Calculated properties

Calculations on a short-circuited NiAl(001)/Zn0.67Mg0.33O(0001)/NiAl(001) capacitor with a wurtzite film and Al-terminated electrodes (8 cation planes thick, ordered alloy with zigzag chains of the rarer cation, CsCl-type NiAl strained to fit the film, single domain, at the interface that the polarization points toward) with r2SCAN+rVV10 (remark: not checked against measurements; an interface reacted; the film reconstructed here) yield an areal density of Mg(film)–Al(electrode) contacts of 3.7 per nm², a shortest Mg(film)–Al(electrode) distance of 2.99 Å and an average contact length d_avg from magnesium in the film to aluminum in the electrode of 3.04 Å.